compound & case & theory & remark & result \\
\hline
4H-SiC (P63mc) with B on 6.25% of the Si sites (3.0×10²¹ cm⁻³) & periodic array of neutral dopants, site beside 4 C (hexagonal), at the undoped r2SCAN lattice, a competing form, moved to the site beside 4 C (quasi-cubic), site symmetry 3m & DFT-r2SCAN & not checked against measurements & energy above the ground-state defect configuration with 3m site symmetry 0.03 eV; average distance from B to its nearest neighbors 1.781 Å; length of the shortest bond to boron 1.709 Å; longest first-neighbour distance around the boron atom 1.805 Å; B displacement from the substitutional site 0.05 Å \\
ZnO (P63mc) with H on 2.78% of the O sites (1.2×10²¹ cm⁻³) & periodic array of neutral dopants, at the undoped r2SCAN lattice, a competing form, site symmetry m & DFT-r2SCAN & not checked against measurements & energy above the ground-state defect configuration with 3m site symmetry 0.00 eV; average distance from H to its nearest neighbors 2.034 Å; length of the shortest bond to hydrogen 1.936 Å; longest first-neighbour distance around the hydrogen atom 2.297 Å; H displacement from the substitutional site 0.11 Å \\
heavily Ge-doped 4H-SiC (P6_3mc) with 2.78% substitution on the C sublattice (1.3×10²¹ cm⁻³) & periodic array of neutral dopants, site beside 4 Si (quasi-cubic), at the undoped r2SCAN lattice, a competing form, moved to the site beside 4 Si (hexagonal), site symmetry 3m & DFT-r2SCAN & not checked against measurements & energy above the ground-state defect configuration with 3m site symmetry 0.02 eV; average distance from Ge to its nearest neighbors 2.151 Å; length of the shortest bond to germanium 2.145 Å; longest first-neighbour distance around the germanium atom 2.168 Å; Ge displacement from the substitutional site 0.01 Å \\
heavily arsenic-doped 4H-SiC (P6_3mc) with 0.781% carbon-site substitution (3.8×10²⁰ cm⁻³) & periodic array of neutral dopants, site beside 4 Si (hexagonal), at the undoped r2SCAN lattice, a competing form, moved to the site beside 4 Si (quasi-cubic), site symmetry 3m & DFT-r2SCAN & not checked against measurements & energy above the ground-state defect configuration with 3m site symmetry 0.01 eV; average distance from As to its nearest neighbors 2.198 Å; length of the shortest bond to arsenic 2.197 Å; longest first-neighbour distance around the arsenic atom 2.202 Å; As displacement from the substitutional site 0.03 Å \\